TiNiGe (P-62m) | r2SCAN+rVV10 | theoretical energy gap: 0.0 eV